- a shorted capacitor of polar (Pca21) Hf0.5Zr0.5O2 (001) between W(110) electrodes, 8 cation planes thick, ordered alloy, bcc W strained to fit the film, abrupt single-domain model, polarization counted from cubic fluorite, with Ta in place of all the outermost cations and 1/2 O added for each outermost cation at its top interface, polarized away from the top interface, at the interface that the polarization points toward: r²SCAN+rVV10 (remark: not checked against measurements) vertical distance between the outermost film cations and the electrode's surface plane 2.57 Å, rumpling of the electrode's first atomic plane 0.32 Å, net Bader charge on the half of the electrode adjacent to the interface -0.03 e/nm², average net Bader charge of the outermost O in the film -1.26 e, z(outermost O) − z(outermost cations) in the film (z pointing outward) 0.92 Å
- short-circuited TiN(111)/Al$_{0.67}$Sc$_{0.33}$N(0001)/TiN(111) capacitor with a wurtzite film and Ti-terminated electrodes, 8 cation planes thick, ordered alloy with zigzag chains of the rarer cation, rock-salt TiN strained to fit the film, abrupt single-domain model, with 2/3 N added for each outermost cation at its top interface, polarized away from the top interface, at the interface that the polarization points toward: r²SCAN+rVV10 (remark: not checked against measurements; the electrode is strained by up to 5.6%; an electrode reconstructed) vertical distance between the outermost film cations and the electrode's surface plane 2.59 Å, rumpling of the electrode's first atomic plane 0.24 Å, net Bader charge on the half of the electrode adjacent to the interface 0.20 e/nm², average net Bader charge of the outermost N in the film -2.23 e, z(outermost N) − z(outermost cations) in the film (z pointing outward) -0.48 Å
- short-circuited W(110)/HfO$_2$(001)/W(110) capacitor with a monoclinic (P21/c) film, 8 cation planes thick, clamped to the polar phase's lattice, twofold axis a along the polar phase's long axis, bcc W strained to fit the film, abrupt single-domain model, at the wider of its two interfaces: r²SCAN+rVV10 (remark: not checked against measurements; the film reconstructed here) vertical distance between the outermost film cations and the electrode's surface plane 2.76 Å, rumpling of the electrode's first atomic plane 0.28 Å, net Bader charge on the half of the electrode adjacent to the interface 1.41 e/nm², average net Bader charge of the outermost O in the film -1.27 e, z(outermost O) − z(outermost cations) in the film (z pointing outward) 1.15 Å
- metal-ferroelectric-metal stack of (001)-oriented Pca2_1 Hf$_{0.5}$Zr$_{0.5}$O$_2$ and Si-terminated CoSi$_2$(001) at zero bias, 12 cation planes thick, ordered alloy, fluorite-type CoSi2 strained to fit the film, abrupt single-domain model, polarization counted from cubic fluorite, at the interface that the polarization points toward: r²SCAN+rVV10 (remark: not checked against measurements; the electrode is strained by up to 5.1%) vertical distance between the outermost film cations and the electrode's surface plane 2.31 Å, rumpling of the electrode's first atomic plane 0.07 Å, net Bader charge on the half of the electrode adjacent to the interface 1.62 e/nm², average net Bader charge of the outermost O in the film -1.49 e, z(outermost O) − z(outermost cations) in the film (z pointing outward) 0.62 Å
- shorted TiN/PbTiO$_3$/TiN ferroelectric capacitor (tetragonal P4mm film, all layers (001)-oriented), 17 cation planes thick, ending in PbO, rock-salt TiN strained to fit the film, abrupt single-domain model, at the interface that the polarization points away from: r²SCAN+rVV10 (remark: not checked against measurements; the electrode is strained by up to 8.1%) vertical distance between the outermost film cations and the electrode's surface plane 2.96 Å, rumpling of the electrode's first atomic plane 0.92 Å, net Bader charge on the half of the electrode adjacent to the interface 3.27 e/nm², average net Bader charge of the outermost O in the film -1.21 e, z(outermost O) − z(outermost cations) in the film (z pointing outward) 0.63 Å
- (001)-oriented SrRuO$_3$/P4mm-PbTiO$_3$/SrRuO$_3$ heterostructure with RuO$_2$-terminated electrodes under short-circuit boundary conditions, 13 cation planes thick, ending in PbO, cubic perovskite SrRuO3 strained to fit the film, abrupt single-domain model, at the interface that the polarization points toward: r²SCAN+rVV10 (remark: not checked against measurements) vertical distance between the outermost film cations and the electrode's surface plane 1.76 Å, rumpling of the electrode's first atomic plane 0.10 Å, net Bader charge on the half of the electrode adjacent to the interface -2.58 e/nm², average net Bader charge of the outermost O in the film -1.17 e, z(outermost O) − z(outermost cations) in the film (z pointing outward) -0.27 Å
- short-circuited RuAl(001)/Al$_{0.67}$Sc$_{0.33}$N(0001)/RuAl(001) capacitor with a wurtzite film and Al-terminated electrodes, 8 cation planes thick, ordered alloy with zigzag chains of the rarer cation, CsCl-type RuAl strained to fit the film, abrupt single-domain model, at the interface that the polarization points away from: r²SCAN+rVV10 (remark: not checked against measurements; the electrode is strained by up to 5.5%) vertical distance between the outermost film cations and the electrode's surface plane 2.49 Å, rumpling of the electrode's first atomic plane 0.58 Å, net Bader charge on the half of the electrode adjacent to the interface 5.79 e/nm², average net Bader charge of the outermost N in the film -2.28 e, z(outermost N) − z(outermost cations) in the film (z pointing outward) 0.66 Å
- polar tetragonal (P4mm) KNbO$_3$(001) slab between the (001) faces of two short-circuited rhodium electrodes, 17 cation planes thick, ending in NbO2, fcc Rh strained to fit the film, abrupt single-domain model, at the interface that the polarization points away from: r²SCAN+rVV10 (remark: not checked against measurements) vertical distance between the outermost film cations and the electrode's surface plane 2.10 Å, rumpling of the electrode's first atomic plane 0.00 Å, net Bader charge on the half of the electrode adjacent to the interface 0.27 e/nm², average net Bader charge of the outermost O in the film -1.15 e, z(outermost O) − z(outermost cations) in the film (z pointing outward) 0.03 Å
- wurtzite AlN(0001) slab between two IrAl(110) contacts held at equal potential, 8 cation planes thick, CsCl-type IrAl strained to fit the film, abrupt single-domain model, at the interface that the polarization points toward: r²SCAN+rVV10 (remark: not checked against measurements; the electrode is strained by up to 5.8%) vertical distance between the outermost film cations and the electrode's surface plane 2.49 Å, rumpling of the electrode's first atomic plane 0.19 Å, net Bader charge on the half of the electrode adjacent to the interface -5.19 e/nm², average net Bader charge of the outermost N in the film -2.39 e, z(outermost N) − z(outermost cations) in the film (z pointing outward) -0.52 Å
- wurtzite-phase GaN (0001) layer between two grounded B-terminated TiB$_2$ (0001) contacts, 8 cation planes thick, AlB2-type TiB2 strained to fit the film, abrupt single-domain model, at the interface that the polarization points toward: r²SCAN+rVV10 (remark: not checked against measurements; the electrode is strained by up to 5.2%) vertical distance between the outermost film cations and the electrode's surface plane 2.22 Å, rumpling of the electrode's first atomic plane 0.05 Å, net Bader charge on the half of the electrode adjacent to the interface -2.96 e/nm², average net Bader charge of the outermost N in the film -1.59 e, z(outermost N) − z(outermost cations) in the film (z pointing outward) -0.68 Å
- short-circuited W(111)/wurtzite AlN(0001)/W(111) capacitor, 8 cation planes thick, bcc W strained to fit the film, abrupt single-domain model, at the interface that the polarization points away from: r²SCAN+rVV10 (remark: not checked against measurements) vertical distance between the outermost film cations and the electrode's surface plane 2.36 Å, rumpling of the electrode's first atomic plane 0.22 Å, net Bader charge on the half of the electrode adjacent to the interface 3.85 e/nm², average net Bader charge of the outermost N in the film -2.16 e, z(outermost N) − z(outermost cations) in the film (z pointing outward) 0.69 Å
- short-circuited NiAl(001)/AlN(0001)/NiAl(001) capacitor with a wurtzite film and Al-terminated electrodes, 8 cation planes thick, CsCl-type NiAl strained to fit the film, abrupt single-domain model, at the interface that the polarization points toward: r²SCAN+rVV10 (remark: not checked against measurements; the electrode is strained by up to 6.0%) vertical distance between the outermost film cations and the electrode's surface plane 2.64 Å, rumpling of the electrode's first atomic plane 0.08 Å, net Bader charge on the half of the electrode adjacent to the interface -3.65 e/nm², average net Bader charge of the outermost N in the film -2.41 e, z(outermost N) − z(outermost cations) in the film (z pointing outward) -0.61 Å